At the PBEsol level, Cs2ZnSbH in P21/m shows a mean shortest distance from Zn to any other atom of 1.681 Å.